DFT results

crystal & symmetry & case & theory & remark & result \\
\hline
α-cristobalite SiO2(101) with 4.9 single silanols per nm² & - & N atom (in a molecule with no bond to the surface; bonded to N and 2 C; accepting an H bond from O) of intact adsorbed Me2NNH2, coverage 0.61 per nm² & r²SCAN ΔSCF on r²SCAN+rVV10 geometries & not checked against measurements & core-level N 1s binding-energy shift (relative to N bonded to N and 2 C in gaseous Me2NNH2) 0.99 eV; initial-state part of the N 1s shift (relative to N bonded to N and 2 C in gaseous Me2NNH2) 1.81 eV; final-state (screening) part of the N 1s shift (relative to N bonded to N and 2 C in gaseous Me2NNH2) -0.82 eV \\
ZrB$_{2}$ & P6/mmm & Sn solute, chemical potentials bounded by the elemental phases or spontaneous vacancy formation, competing compounds not considered & DFT-r2SCAN & this method missed its lab check; may not be converged with the cell's size; this route is in doubt & activation energy for Zr-vacancy-mediated diffusion at equilibrium under Zr-rich conditions, referenced to the most stable site 11.17 eV; Q (V_Zr mechanism, equilibrium, B-rich, from the most stable site) 6.58 eV \\
interstitial Ni in amorphous WO$_{3}$ & - & charge +3, Fermi level at the gap centre, ⟨lowest-energy site⟩ averaged over the simulation cells & DFT-r2SCAN & not checked against measurements; a learned potential made the glass; charge or spin leaves the guest in some cells; the glass settled further in some cells & solution energy relative to bulk Ni -1.81 eV; solution energy referenced to the isolated Ni atom -6.40 eV \\
W(CO)$_{6}$ on rutile-phase SnO$_{2}$(110) bearing 4.7 singly coordinated OH and 4.7 bridging OH per nm² & - & associative (non-dissociative) adsorption at 0.78 nm⁻² & r²SCAN+rVV10 & - & shortest H···O hydrogen-bond distance (surface O-H donor) 2.27 Å \\
Si0.5Ge0.5(100)-(2×1), with one H on each dimer atom & - & etch step (*Ge)2(*SiH)Ge• + HBr(g) → (*Ge)2(*SiH)GeBr + H(g) (the dangling bond taking Br from HBr), 1.22 nm² cell & HSE06-D3(BJ)//r²SCAN+rVV10 & not checked against measurements; one random arrangement of the alloy & energy of adsorption before reaction (negative = favourable) -0.32 eV; ΔE (separated reactants → separated products) 0.49 eV; energy change on forming the adsorbed products from the separated reactants 0.47 eV; desorption energy of the gas-phase product 0.01 eV \\
clean α-Al$_{2}$O$_{3}$(0001) & - & Si atom (in C6H16NSi; bonded to 2 H and N, and to 2 O of the surface) of the adsorbed product of the step SiH3* → SiH2* + H* (earlier: SiH3(NiPr2) dissociates at its bond to NiPr2), adsorption density 0.73 nm⁻² & r²SCAN ΔSCF on r²SCAN+rVV10 geometries & not checked against measurements; the product may have lower forms & Si 2p3/2 core-level shift with respect to gaseous SiH$_{3}$(NiPr$_{2}$) (its Si bound to 3 H and N) -0.21 eV; ground-state (initial-state) contribution to the Si 2p3/2 CLS relative to Si bonded to 3 H and N in gas-phase SiH$_{3}$(NiPr$_{2}$) 1.06 eV; final-state part of the Si 2p3/2 binding-energy shift vs. Si bonded to 3 H and N in gas-phase SiH$_{3}$(NiPr$_{2}$) -1.27 eV \\
gas-phase reaction MnCp(CO)2(NMe3) → MnCp(CO)(NMe3) + CO & - & - & a collision-limit estimate on r²SCAN-D4//PBE0-D3(BJ) & not checked against measurements; a ground state's spin is unsure & log10 of the upper limit to the high-pressure-limit rate constant (s⁻¹) at 200 °C -2.4; log10 of the upper limit to the high-pressure-limit rate constant (s⁻¹) at 300 °C 1.5 \\
the aqueous cleavage of the Sc-N bond of Sc(OH)F(H2O)-NHSc(OH)2(H2O) (a cluster model of ScN) by HF & - & 3 further explicit waters, etchant at 1 mol/L, a path on which the metal first binds the new group & ωB97M-V/C-PCM//B3LYP-D4 & this method missed its lab check; includes the metal's uptake of water; the metal may hold too few waters; forms with a further bridge, which can be much lower, were left out & Gibbs energy change ΔG for forming the prereaction complex from the separated reactants at 25 °C -123.4 kJ/mol; ΔG of TS1 for Sc-F bond formation at 25 °C with respect to the separate reactants -96.1 kJ/mol; Gibbs energy with respect to the infinitely separated reactants of the intermediate with the bond intact and a new group other than water coordinated to the metal at 25 °C -148.3 kJ/mol; ΔG(separated reactants → TS2) for Sc–N bond cleavage with transfer of hydrogen at 25 °C -110.6 kJ/mol; Gibbs free energy of the product complex relative to the separated reactants at 25 °C -221.7 kJ/mol \\
Al(N(CH$_{3}$)$_{2}$)3Cl(a) → Al(N(CH$_{3}$)$_{2}$)3(a) + Cl(a) on Al-terminated D0_23-type ZrAl$_{3}$(110) & - & - & r²SCAN+rVV10//rev-vdW-DF2 & the same calculation in rev-vdW-DF2 missed its lab check & E$_{a}$ from the adsorbed reactant 0.77 eV \\
amorphous SiO2 on amorphous InGaZnO4 & - & Zn atom (bonded to 4 O at 1.93 to 2.18 Å; 5.1 Å from the defect's centre; 2.1 Å into the amorphous SiO2 from the interface) at an O vacancy with added H (charge +3; 3.0 Å into the amorphous InGaZnO4 from the interface) in a stack & r²SCAN ΔSCF on HSE06 geometries & atoms' shifts narrowly missed their lab check; one small model of the interface; includes a wider rearrangement of the stack; an unsure alignment; atoms move off their sites; the passivant doesn't stay bonded at the defect; a final state kept from drawing electrons into an empty level & change in the same atom's Zn 2p binding energy on introducing the defect 2.70 eV \\
non-crystalline In–Ga–Zn oxide with [In]:[Ga]:[Zn] = 10:1:1 & - & In atom (neighbours O at 2.15, 2.17, 2.22 and 2.43 Å; H at 1.73 Å; nearest metal Ga at 3.17 Å; 1.73 Å from the defect) at an O vacancy holding two H (charge 0; as two H on metals; the missing O was bonded to 3 In and 1 Ga; nearest metals Ga at 1.8 Å, In at 2.3 Å, In at 2.4 Å, In at 2.5 Å and In at 3.6 Å) & HSE06 ΔSCF on r²SCAN geometries & not checked against measurements; a learned potential made the glass; includes a lasting rearrangement of the glass & XPS chemical shift ΔE$_{b}$ of the In 3d level relative to its mean in the defect-free film 0.38 eV \\
reaction WH2(C5H5)2 + BCl$_{3}$ → WHCl(C5H5)2 + BHCl$_{2}$ in the gas phase & - & - & transition-state theory with Eckart tunneling on ωB97M-V//ωB97X-D3(BJ) & not checked against measurements & log10 per-collision reaction probability (HPL, 100 °C) -12.6; log10 per-collision reaction probability (HPL, 200 °C) -11.2; log10 per-collision reaction probability (HPL, 300 °C) -10.3; log10 per-collision reaction probability (HPL, 400 °C) -9.6 \\
the reaction NH* + O* → OH* + N* on Si/Ti-terminated C54-TiSi2(131) (axes a < b < c) & - & - & RPBE//rev-vdW-DF2 & - & barrier height from the separately adsorbed reactants 1.95 eV \\
hydroxylated m-HfO$_{2}$($\bar{1}$11) with 2.3 terminal and 2.3 bridging OH groups per nm² & - & band of the O-H stretch of OH bonded to Hf (one mode per cell) at the reacting site before the step O-H* + InMe3 → O-InMe2* + CH4, cell covering 1.3 square nanometres & DFT-PBEsol & such values missed their lab check in r2SCAN+rVV10 & harmonic vibrational frequency 3704 cm^-1 \\
hexagonal La$_{2}$O$_{3}$ & - & F on the O site adjacent to Ge on the La site, charge 0, on the O site with 4 La at 2.37 to 2.45 Å, atom: O with 1 Ge at 2.06 Å and 5 La at 2.63 to 2.90 Å, 2.1 Å from the defect & DFT-r2SCAN & - & QTAIM atomic charge of O in the ground state -1.40 e; change in O Bader charge relative to the perfect crystal 0.04 e \\
amorphous In-Zn oxide (In:Zn = 1:2) & - & O atom (bonded to 1 In and 2 Zn; 3.33 Å from the defect) at an O vacancy holding one H (charge -1; as H on metal; the missing O was bonded to 5 Zn; nearest metals Zn at 1.8 Å, Zn at 1.9 Å, Zn at 2.1 Å, Zn at 2.2 Å and Zn at 2.3 Å) & DFT-r2SCAN & not checked against measurements; a learned potential made the glass; it may ionize in a larger cell; metals trap two of the electrons, and in HSE06 such forms are almost never as stable as charge +1; without the cell's charged background, about 0.2 eV higher per unit of positive charge; with the core hole its sign may differ & initial-state ΔBE(O 1s) vs. the O mean in the defect-free film -0.51 eV; ΔE$_{B}$(O 1s, initial state) with respect to the same site in the defect-free cell 0.01 eV \\